DFT results

| Formula | Symmetry | Theory | Result |
|---|---|---|---|
| CuGeIrS<sub>4</sub> | Imma | DFT (r2SCAN) | copper 3d occupation number per atom 9.7; normalized first moment of the occupied Cu 3d projected density of states about the VBM -1.93 eV; germanium 4s occupation number per atom 1.4; normalized first moment of the occupied Ge 4s projected density of states about the VBM -9.15 eV; germanium 4p occupation number per atom 2.1; iridium 5d occupation number per atom 7.6 |
| CsRbCdGe | Amm2 | DFT (r2SCAN) | cesium 5p occupation number per atom 6.0; normalized first moment of the occupied Cs 5p projected density of states about the VBM -10.16 eV; rubidium 4p occupation number per atom 6.0; normalized first moment of the occupied Rb 4p projected density of states about the VBM -12.94 eV; cadmium 4d occupation number per atom 10; normalized first moment of the occupied Cd 4d projected density of states about the VBM -8.83 eV |
| BaAgAuSn<sub>2</sub> | I-4m2 | DFT (r2SCAN) | barium 5p occupation number per atom 6.0; mean energy of the filled barium 5p states measured from the Fermi level -13.70 eV; silver 4d occupation number per atom 9.8; mean energy of the filled silver 4d states measured from the Fermi level -5.02 eV; gold 5d occupation number per atom 9.7; mean energy of the filled gold 5d states measured from the Fermi level -4.65 eV |
| Y<sub>2</sub>MoTe<sub>3</sub>O<sub>12</sub> | Pnma | r²SCAN+rVV10 | tellurium 5p occupation number per atom 1.9; normalized first moment of the occupied Te 5p projected density of states about the VBM -4.21 eV; oxygen 2p occupation number per atom 4.9; normalized first moment of the occupied O 2p projected density of states about the VBM -2.65 eV |
| SrNi<sub>4</sub>As<sub>3</sub> | P4/mmm | DFT (r2SCAN) | nickel 3d occupation number per atom 8.9; mean energy of the filled nickel 3d states measured from the Fermi level -2.15 eV; arsenic 4s occupation number per atom 1.7; mean energy of the filled arsenic 4s states measured from the Fermi level -11.94 eV; arsenic 4p occupation number per atom 4.0; mean energy of the filled arsenic 4p states measured from the Fermi level -4.19 eV |
| C<sub>15</sub>H<sub>9</sub>BrN<sub>2</sub>O<sub>3</sub>S | P-1 | r²SCAN+rVV10 | carbon 2p occupation number per atom 2.7; normalized first moment of the occupied C 2p projected density of states about the VBM -4.85 eV; hydrogen 1s occupation number per atom 0.7; normalized first moment of the occupied H 1s projected density of states about the VBM -5.60 eV; oxygen 2p occupation number per atom 4.4; normalized first moment of the occupied O 2p projected density of states about the VBM -3.59 eV |
| C<sub>4</sub>H<sub>3</sub>BrN<sub>2</sub>O | P2<sub>1</sub>/c | r²SCAN+rVV10 | nitrogen 2p occupation number per atom 3.5; normalized first moment of the occupied N 2p projected density of states about the VBM -5.17 eV; bromine 4p occupation number per atom 5.0; normalized first moment of the occupied Br 4p projected density of states about the VBM -2.60 eV |
| Ti<sub>3</sub>NbPd | C2/m | DFT (r2SCAN) | titanium 3d occupation number per atom 2.9; mean energy of the filled titanium 3d states measured from the Fermi level -1.28 eV; niobium 4d occupation number per atom 4.5; mean energy of the filled niobium 4d states measured from the Fermi level -1.60 eV; palladium 4d occupation number per atom 9.2; mean energy of the filled palladium 4d states measured from the Fermi level -3.86 eV |
| CaTiTa(PO<sub>4</sub>)<sub>3</sub> | R3c | r²SCAN+U | titanium 3d occupation number per atom 2.1; normalized first moment of the occupied Ti 3d projected density of states about the VBM -4.47 eV; tantalum 5d occupation number per atom 2.6; normalized first moment of the occupied Ta 5d projected density of states about the VBM -5.63 eV; phosphorus 3p occupation number per atom 1.0; normalized first moment of the occupied P 3p projected density of states about the VBM -8.81 eV |
| Fe<sub>2</sub>(PO<sub>4</sub>)<sub>3</sub> | R-3c | r²SCAN+U | iron 3d occupation number per atom 5.6; mean energy of the filled iron 3d states measured from the Fermi level -5.55 eV; phosphorus 3p occupation number per atom 1.0; mean energy of the filled phosphorus 3p states measured from the Fermi level -4.88 eV; oxygen 2p occupation number per atom 5.0; mean energy of the filled oxygen 2p states measured from the Fermi level -2.91 eV |
| Hf<sub>2</sub>PtAl<sub>2</sub> | P4/mbm | DFT (r2SCAN) | hafnium 5d occupation number per atom 3.1; mean energy of the filled hafnium 5d states measured from the Fermi level -2.00 eV; platinum 5d occupation number per atom 8.9; mean energy of the filled platinum 5d states measured from the Fermi level -3.83 eV; aluminum 3p occupation number per atom 2.4; mean energy of the filled aluminum 3p states measured from the Fermi level -3.07 eV |
| BiFeTaO6 | P42nm | r²SCAN+U | tantalum 5d occupation number per atom 2.3; mean energy of the filled tantalum 5d states measured from the Fermi level -4.62 eV; oxygen 2p occupation number per atom 5.0; mean energy of the filled oxygen 2p states measured from the Fermi level -3.46 eV |
| NiNb<sub>2</sub>O<sub>6</sub> | P1 | r²SCAN+U | nickel 3d occupation number per atom 8.2; normalized first moment of the occupied Ni 3d projected density of states about the VBM -2.61 eV; niobium 4d occupation number per atom 2.5; normalized first moment of the occupied Nb 4d projected density of states about the VBM -4.48 eV; oxygen 2p occupation number per atom 4.9; normalized first moment of the occupied O 2p projected density of states about the VBM -3.19 eV |
| BaMg2Zn9 | R-3m | DFT (r2SCAN) | barium 5p occupation number per atom 6.0; mean energy of the filled barium 5p states measured from the Fermi level -13.55 eV; zinc 3d occupation number per atom 10; mean energy of the filled zinc 3d states measured from the Fermi level -7.76 eV |
| Sc<sub>4</sub>Co<sub>5</sub>Al | P4/mmm | DFT (r2SCAN) | scandium 3d occupation number per atom 2.0; mean energy of the filled scandium 3d states measured from the Fermi level -1.84 eV; cobalt 3d occupation number per atom 7.9; mean energy of the filled cobalt 3d states measured from the Fermi level -1.77 eV; aluminum 3p occupation number per atom 2.5; mean energy of the filled aluminum 3p states measured from the Fermi level -3.52 eV |
| CeAcUS<sub>6</sub> | P-31c | r²SCAN+rVV10 | uranium 6d occupation number per atom 2.6; uranium 5f occupation number per atom 2.8; normalized first moment of the occupied U 5f projected density of states about the VBM -0.92 eV; sulfur 3p occupation number per atom 4.4; normalized first moment of the occupied S 3p projected density of states about the VBM -1.95 eV |
| MnNiRh<sub>2</sub> | I-4m2 | DFT (r2SCAN) | manganese 3d occupation number per atom 5.5; mean energy of the filled manganese 3d states measured from the Fermi level -2.91 eV; nickel 3d occupation number per atom 8.8; mean energy of the filled nickel 3d states measured from the Fermi level -1.82 eV; rhodium 4d occupation number per atom 8.3; mean energy of the filled rhodium 4d states measured from the Fermi level -2.94 eV |
| Y<sub>5</sub>Au<sub>2</sub>Sn | I4/mcm | DFT (r2SCAN) | tin 5p occupation number per atom 3.3; mean energy of the filled tin 5p states measured from the Fermi level -2.05 eV |
| MoPt<sub>14</sub>Zn | P4/mmm | DFT (r2SCAN) | molybdenum 4d occupation number per atom 5.0; mean energy of the filled molybdenum 4d states measured from the Fermi level -3.55 eV; platinum 5d occupation number per atom 8.9; mean energy of the filled platinum 5d states measured from the Fermi level -3.49 eV; zinc 3d occupation number per atom 10; mean energy of the filled zinc 3d states measured from the Fermi level -7.21 eV |
| Li<sub>4</sub>Fe<sub>3</sub>Nb<sub>2</sub>V<sub>3</sub>O<sub>16</sub> | P1 | r²SCAN+U | oxygen 2p occupation number per atom 5.1; normalized first moment of the occupied O 2p projected density of states about the VBM -4.29 eV |
| Tl2ScNpS4 | P2/m | r²SCAN+rVV10 | thallium 6s occupation number per atom 1.9; normalized first moment of the occupied Tl 6s projected density of states about the VBM -5.63 eV; thallium 6p occupation number per atom 0.9; scandium 3d occupation number per atom 1.6; neptunium 6d occupation number per atom 2.0; neptunium 5f occupation number per atom 4.2 |
| Cs3TlU2Te6 | C2/m | r²SCAN+rVV10 | uranium 5f occupation number per atom 2.9; mean energy of the filled uranium 5f states measured from the Fermi level -0.75 eV; tellurium 5s occupation number per atom 1.7; mean energy of the filled tellurium 5s states measured from the Fermi level -10.52 eV; tellurium 5p occupation number per atom 4.6; mean energy of the filled tellurium 5p states measured from the Fermi level -1.97 eV |
| ZrMn<sub>3</sub>P<sub>2</sub> | C2/m | DFT (r2SCAN) | zirconium 4d occupation number per atom 3.2; mean energy of the filled zirconium 4d states measured from the Fermi level -2.84 eV; manganese 3d occupation number per atom 5.9; mean energy of the filled manganese 3d states measured from the Fermi level -2.45 eV; phosphorus 3p occupation number per atom 3.8; mean energy of the filled phosphorus 3p states measured from the Fermi level -5.09 eV |
| C<sub>7</sub>H<sub>6</sub>ClN<sub>5</sub> | P2<sub>1</sub>/c | r²SCAN+rVV10 | carbon 2p occupation number per atom 2.7; normalized first moment of the occupied C 2p projected density of states about the VBM -4.94 eV; hydrogen 1s occupation number per atom 0.6; normalized first moment of the occupied H 1s projected density of states about the VBM -6.20 eV; nitrogen 2p occupation number per atom 3.4; normalized first moment of the occupied N 2p projected density of states about the VBM -4.89 eV |